First-principles data

hexagonal rhenium diboride (P6_3/mmc, hexagonal), neutral O interstitial, 24-atom cell; DFT (PBEsol); maximum host-atom displacement: 0.481 Å
vacancy-ordered double perovskite Cs2PtBr6 (Fm-3m), (110) surface, 11.3 Å film; r2SCAN+D3(BJ)-ATM; ionization potential (IP): 6.58 eV
HfCoNiSi2 (I-4m2, tetragonal); DFT (PBE); lattice constant a: 3.737 Å; c lattice constant: 9.706 Å
Cd2HgSeTe2(11-20) (P3m1, trigonal), 9.0 Å film; PBEsol+D3; ionization potential (IP): 5.26 eV
In2AuSb3 (Imm2), (010) surface, 20.9 Å film; r2SCAN+rVV10; DOS near E_F (about ±0.2 eV): 0.488 states/eV per atom
boron phosphide, (110) surface slab, about 8 Å thick; HSE06@PBE; E_vac − E_CBM: 4.79 eV
GaAlO3 (R3c, rhombohedral); DFT (PBE); atomic volume: 9.4 Å³/atom
strontium subnitride (R-3m, rhombohedral); MACE-MPA-0 (machine-learned potential); atomic volume: 29.8 Å³/atom